DFT results

When O trapped at a vacancy of Hf in HfN [Fm-3m] (O next to 3 Hf and 4 N) is calculated with DFT (r2SCAN), the nearest O–Hf separation is 2.00 Å, the nearest O–N separation is 2.24 Å and the off-center displacement of O from the vacancy at the nearest ideal Hf site is 1.56 Å.